ScVFeSi2 (C2/m), no spin / DFT (r2SCAN) / ΔHf: -0.46 eV/atom
BaCd2 (Fd-3m) / DFT (r2SCAN) / ΔHf: -0.32 eV/atom
aluminum orthoniobate (AlNbO4) (No. 36) / DFT (r2SCAN) / ΔHf: -3.05 eV/atom
bismuth vanadium tetraoxide (BiVO4) (No. 146) / DFT-PBE / magnetic moment: 0.00 μ_B/atom
Mg2NiH4 (I-42m) / r²SCAN+rVV10 / mass density: 2.71 g/cm³ / energy relative to competing phases: 42 meV/atom / E_coh: 2.81 eV/atom [lab value: Mg2NiH4 (C2/c): density = 2.72 g/cm³]
MnCo4P (P3m1) / DFT (r2SCAN) / maximum on-site magnetic moment: 3.39 μ_B / magnetisation μ0M: 1.73 T / modulus of the electron spin polarization P(EF): 33 % / energy gain of the FM state over the most stable alternative spin configuration: 98 meV per magnetic atom
SnInTa6 (No. 200) / DFT-PBE / ΔHf: 0.06 eV/atom
Cu3Mn4ThO12 (Im-3), transition: Curie / r²SCAN disordered spins, mean field / mean-field estimate of the Curie point from a disordered-spin calculation: 2354 K
Ti2LaBaO5 (No. 123) / DFT (r2SCAN) / ΔHf: -3.26 eV/atom
GeMo2Si3N8 (No. 156) / hybrid DFT (HSE06) / theoretical E_gap: 1.74 eV
antiperovskite InCo3N / DFT (r2SCAN) / maximum on-site magnetic moment: 1.09 μ_B / magnetisation μ0M: 0.69 T / modulus of the electron spin polarization P(EF): 51 % / energy gain of the FM state over the most stable alternative spin configuration: 82 meV per magnetic atom
MnIn2 (P4/mmm) / DFT (r2SCAN) / maximum on-site magnetic moment: 3.70 μ_B / magnetisation μ0M: 0.00 T / modulus of the electron spin polarization P(EF): 0.0 % / energy gain of the FM state over the most stable alternative spin configuration: -70.3 meV per magnetic atom
YC7I2 (No. 12) / r²SCAN+rVV10 / magnetic moment: 0.00 μ_B/atom
Ba2AgP2O8 (No. 12) / hybrid DFT (HSE06) / theoretical Eg^dir: 2.32 eV / mass density: 4.37 g/cm³
Bi2BaO2F4 (No. 139) / HSEsol / theoretical E_gap: 3.96 eV
copper(I) chromite (CuCrO2) (No. 166) / r²SCAN+U / mass density: 5.62 g/cm³ / energy relative to competing phases: -53 meV/atom
VCaSrO4 (No. 5) / r²SCAN+U / ΔHf: -3.01 eV/atom
Ca4OF6 (P63mc) / r²SCAN+rVV10 / mass density: 3.21 g/cm³ / energy relative to competing phases: 105 meV/atom / E_coh: 5.55 eV/atom
Pb6As2S11 (P-3) / r²SCAN+rVV10 / average volume per atom: 29.2 Å³/atom
La3SbSe2 (No. 139), element: F / r²SCAN+rVV10 / avg. E_bind of interstitial F: 5.18 eV/atom / ΔV/V0 on F insertion: 6.3 % / incorporated F content x (atoms/f.u.): 2 / ΔE vs. competing phases (F-filled host): 117 meV/atom / average binding energy Eb of the fluorine filling the structure: 5.18 eV
PdFeRbF6 (No. 216) / r²SCAN+U / theoretical Eg^dir: 2.31 eV
TiFeBr2F5 (No. 65) / r²SCAN+U / ΔHf: -2.53 eV/atom
MoLu2O6 (No. 142) / DFT (r2SCAN) / average volume per atom: 12.2 Å³/atom
NaRbS3 (No. 36) / r²SCAN+rVV10 / ΔHf: -0.89 eV/atom